Simulation summary

According to DFT (PBEsol), Cs2TeN2 [R-3m] has an electron effective mass of 1.07 m0.